{"compound": "B2 ZnSc", "space_group": "Pm-3m, No. 221", "method": "OFR2", "N(E) within ~0.2 eV of EF [states/eV per atom]": 0.846, "average Fermi velocity [10⁵ m/s]": 3.907}
{"compound": "Ti6C5F", "space_group": "C2/m, No. 12", "system": "O on the C site (OC) (site 2 of 3), 1 in 20", "method": "SevenNet-l3i5 (machine-learned potential)", "substitutional energy [eV]": -3.36}
{"compound": "In2BiSbTe6", "space_group": "Pm, No. 6", "method": "rVV10", "volume per atom [Å³/atom]": 33.9}
{"compound": "PbTi2O5", "space_group": "Pmmn", "system": "(100) surface, 9.3 Å film", "method": "r2SCAN", "ionization energy [eV]": 5.70}
{"compound": "PtSn2TiS8", "space_group": "P2/m, No. 10", "method": "OFR2", "N(E) within ~0.4 eV of EF [states/eV per atom]": 0.198}
{"compound": "Ir2Nb5Ta", "space_group": "P-4m2, No. 115", "system": "neutral antisite Ir on the Ta sublattice (IrTa), 32-atom cell, from the pure elements", "method": "PBEsol", "ΔEf [eV]": 0.09}
{"compound": "Ru4Si3Ge3", "space_group": "C222", "method": "GLLB-SC", "remark": "doubtful: the gap is so narrow that the bands may be inverted", "orientationally averaged effective hole mass (harmonic average) [m_0]": 0.299}
{"compound": "Ir2SrSi2", "space_group": "I4/mmm, No. 139", "method": "PBEsol", "bulk modulus B0 [GPa]": 127}
{"compound": "InBr3", "space_group": "C2/m", "system": "sheet, 3 layers", "method": "r²SCAN+D3(BJ)", "ionization energy [eV]": 7.53}
{"compound": "Pt5Cr(101) slab", "space_group": "P4/mmm, No. 123", "system": "10.6 Å film", "method": "r2SCAN", "N(E) within ~0.2 eV of EF [states/eV per atom]": 1.125, "spin polarisation of the electronic states near the Fermi level [%]": 28.86, "maximum local spin moment [Bohr magnetons]": 3.321}
{"compound": "Mo2WSn2S10", "space_group": "P1, No. 1", "system": "neutral antisite S on the Mo sublattice (SMo), 30-atom cell", "method": "HSE06", "calculated HOMO-LUMO energy gap ΔEHL [eV]": 0.068}
{"compound": "SnTiBa2O6", "space_group": "Fm-3m, No. 225", "method": "HISS", "calculated maximum gap around the Fermi energy [eV]": 5.586, "calculated HOMO-LUMO energy gap ΔEHL [eV]": 5.586}
{"compound": "V2Zr3C5", "space_group": "C2/m, No. 12", "method": "r2SCAN", "N(E) within ~0.4 eV of EF [states/eV per atom]": 0.392}
{"compound": "Mg2CaBa3(110) slab", "space_group": "P4/mmm, No. 123", "system": "9.0 Å film", "method": "HISS+SOC", "E_vac − EF [eV]": 2.50}
{"compound": "Al8Si(101) slab", "space_group": "I4/mmm, No. 139", "system": "14.4 Å film", "method": "LDA", "remark": "doubtful: it includes the strain energy of another functional's geometry", "surface energy σ [J/m2]": 1.13}
{"compound": "Al4PAs3", "space_group": "Pm, No. 6", "system": "neutral antisite Al on the P sublattice (AlP), 32-atom cell", "method": "HSE06", "calculated maximum gap around the Fermi energy [eV]": 0.838, "calculated HOMO-LUMO energy gap ΔEHL [eV]": 0.586, "net spin magnetic moment per cell [Bohr magnetons]": 2, "maximum local spin moment [Bohr magnetons]": 0.166}
{"compound": "In2Y6N", "space_group": "Fm-3m, No. 225", "method": "PET-OMat-S (machine-learned potential)", "ΔHf [eV atom⁻¹]": -0.69}
{"compound": "Y4NiPd3Si2", "space_group": "Cm", "method": "MS-B86bl", "remark": "doubtful: it includes the strain energy of another functional's geometry", "ΔE_mix vs. Immm Y2Ni2Si and Immm Y2Pd2Si [meV/atom]": 2.764}
{"compound": "B1 lithium fluoride", "system": "neutral F vacancy (VF), 32-atom cell", "method": "r2SCAN", "net spin magnetic moment per cell [Bohr magnetons]": 1, "maximum local spin moment [Bohr magnetons]": 0.011}
{"compound": "Al8Fe4Hf", "space_group": "I4/mmm, No. 139", "system": "Pb on the Al site (PbAl) (12-fold site), 1 in 32", "method": "r2SCAN", "remark": "doubtful", "substitutional energy [eV]": 2.83}
{"compound": "AlPd9Zr2", "space_group": "P4/mmm, No. 123", "system": "neutral antisite Al on the Pd sublattice (AlPd) (site 3 of 4), 24-atom cell", "method": "r2SCAN", "N(E) within ~0.4 eV of EF [states/eV per atom]": 0.432}
{"compound": "Al3Pd3PtGe", "space_group": "R3, No. 146", "system": "neutral Pt vacancy (VPt), 32-atom cell", "method": "HSE06", "N(E) within ~0.4 eV of EF [states/eV per atom]": 0.160}
{"compound": "Mg2GeS2Te", "space_group": "Cm, No. 8", "method": "PET-MAD-S 1.6 (machine-learned potential)", "volume per atom [Å³/atom]": 21.4}
{"compound": "Ni7MnMg4", "space_group": "P2/m, No. 10", "system": "far pair", "method": "r2SCAN", "N(E) within ~0.4 eV of EF [states/eV per atom]": 0.775, "maximum local spin moment [Bohr magnetons]": 3.541, "defect–defect interaction energy (negative if attractive) [eV]": -0.044}
{"compound": "Ga2AlIn5Ba2", "space_group": "P-4m2, No. 115", "method": "PET-OMAD-S (machine-learned potential)", "elastic modulus C11 [GPa]": 56.93, "elastic modulus C12 [GPa]": 33.41, "elastic modulus C13 [GPa]": 33.36, "elastic modulus C33 [GPa]": 69.14, "elastic modulus C44 [GPa]": -9.90, "highest Gamma-point phonon wavenumber of the calculated cell [1/cm]": 205.9}
{"compound": "CsMg4Bi3", "space_group": "P4/mmm", "system": "neutral Bi vacancy (4-fold site), 32-atom cell", "method": "PBEsol", "net spin magnetic moment per cell [Bohr magnetons]": 1, "maximum local spin moment [Bohr magnetons]": 0.075}
{"compound": "Zn11Sr3", "space_group": "Immm, No. 71", "method": "HISS", "N(E) within ~0.4 eV of EF [states/eV per atom]": 0.321}
{"compound": "IrSr2(110) slab", "space_group": "Fm-3m, No. 225", "system": "10.1 Å film", "method": "r²SCAN+D3(BJ)-ATM", "surface energy σ [J/m2]": 0.80}
{"compound": "SrCu2O3", "space_group": "Cmmm", "method": "HSE06", "N(E) within ~0.4 eV of EF [states/eV per atom]": 0.230}
{"compound": "MgMnZn6", "space_group": "Amm2", "system": "(010) surface, 12.4 Å film", "method": "PBEsol", "average nearest-neighbor distance [Å]": 2.541, "vertical distance between the film's topmost and bottommost nuclei [Å]": 11.59, "closest atom–atom distance [Å]": 2.436}
{"compound": "ZnBeS2(100) slab", "space_group": "Pna21, No. 33", "system": "15.5 Å film", "method": "r2SCAN", "surface energy σ [J/m2]": 0.55}
{"compound": "Zn2Cd2S3Te(11-20) slab", "space_group": "R3m, No. 160", "system": "4.0 Å film", "method": "N12-SX", "ionization energy [eV]": 6.32}